{"formula": "ScBr2I", "sg": "P63/mmc", "xc": "PET-OMat-S (machine-learned potential)", "enthalpy of formation [eV/atom]": -1.27}
{"formula": "trigonal AgScPt₂Ga₂", "sg": "P-3m1, #164", "xc": "r²SCAN-L", "V/N [Å3/atom]": 16.7}
{"formula": "cubic YC", "sg": "F-43m, #216", "xc": "optB88-vdW", "enthalpy of formation [eV/atom]": 0.27}
{"formula": "orthorhombic Ga₃Al₃N₅Sb", "sg": "Pmm2, #25", "xc": "r2SCAN", "mass density [g/cm³]": 4.730, "⟨dNN⟩ [Å]": 1.977, "unit-cell parameter a [Å]": 3.123, "b-axis length [Å]": 3.153, "lattice constant c [Å]": 17.18, "average nearest-neighbor distance at the 4-coordinate Sb site [Å]": 2.938}
{"formula": "monoclinic C₂₂H₁₈N₄O₆S₂", "sg": "P2₁/c, #14", "case": "uniaxially strained by +1.5% along [100], zero transverse strain", "xc": "CAM-B3LYP", "remark": "doubtful: the k-mesh, or the interpolation on it, may be too coarse", "computed lowest direct bandgap [eV]": 4.509}
{"formula": "Ti3SbO2", "sg": "P-3m1", "case": "at 9 GPa", "xc": "HISS", "density of states N(E) averaged over approximately EF ± 0.2 eV [states/eV per atom]": 0.470}
{"formula": "tetragonal Sc₂TiAs₃", "sg": "I4/mmm, #139", "xc": "PBEsol", "enthalpy of formation [eV/atom]": -1.22}
{"formula": "monoclinic RbVOI₄", "sg": "C2/m, #12", "xc": "r²SCAN+D3(BJ)", "average distance from the I site to the atoms in its nearest-neighbour shell [Å]": 2.802}